With PET-OMat-S (machine-learned potential), we obtain for YRu2Hg3 in P6/mmm a lowest Γ-point phonon frequency excluding acoustic modes (imaginary reported as negative) of -45.44 cm-1. Calculations on HgI (dimercury diiodide) in I4/mmm (at 0.5 GPa) with rev-vdW-DF2 yield a conduction-band effective mass of 0.16 m_e. Calculations on CsLaS2 in R-3m (biaxial ε∥ = +0.8%, (11-20) plane) with PBEsol (remark: doubtful) yield a conduction-band effective mass of 0.56 m_e. Calculations on Ir3Pt2Al5 in P4/mmm (biaxial ε∥ = -1%, (001) plane) with r2SCAN yield a length of lattice vector a of 2.900 Å, a c lattice constant of 16.36 Å, a theoretical density of 13.29 g/cm^3, a mean nearest-neighbour (NN) spacing of 2.607 Å, a shortest Pt–neighbor distance in the first coordination shell of 2.661 Å and a first-shell Pt bond distance (max.) of 3.392 Å. With MACE-MPA-0 (machine-learned potential), we obtain for Hf5Au3 in P4/mmm a ΔHf of -0.43 eV/atom. Calculations on Co3CuInSn in P3m1 with vdW-DF-cx yield a ΔHf of 0.16 eV/atom. With optB86b-vdW, we obtain for Sc2InTe in R3m (remark: doubtful: it includes the strain energy of another functional's geometry) a ΔHf of -0.65 eV/atom. With PBEsol+SOC, we obtain for CoNiCu in P4/nmm a total magnetic moment per atom of 0.71 Bohr magnetons per atom. Calculations on CuAlTe2 (copper aluminium ditelluride) in Pmn2_1 with SG4 yield a ΔHf of -0.18 eV/atom. With MACE-MPA-0 (machine-learned potential), we obtain for Ni4In3Sn3Sb2 in R3m a bulk modulus K of 73 GPa. Calculations on face-centered cubic aluminium ([001], [110] shear strain component = +1.12%) with mTASK yield an electronic DOS in a window of about ±0.2 eV centered on the Fermi energy of 0.281 states/eV per atom and a Fermi-surface average of vF of 17.25 10⁵ m/s. With PET-OMat-S (machine-learned potential), we obtain for TaFe6In in P4/mmm a V/N of 13.4 Å3/atom. Calculations on AgCu5 in P2/m with PBEsol yield a bulk modulus K of 156 GPa. With GFN1-xTB (tight binding), we obtain for TiMo2S8 in P-3m1 a V/N of 22.5 Å3/atom. With r²SCAN+D3(BJ), we obtain for SnV2S2Se4 in C2/m a theoretical density of 5.385 g/cm^3, a mean nearest-neighbour (NN) spacing of 2.463 Å, a length of lattice vector a of 12.03 Å, a cell length b of 3.137 Å, a c lattice constant of 10.32 Å and a conventional unit-cell parameter β of 107.9 deg. With r2SCAN, we obtain for Li6UO6 in R-3m (+3% uniaxial strain along [1-100], other dimensions held) a calculated bandgap of 2.35 eV.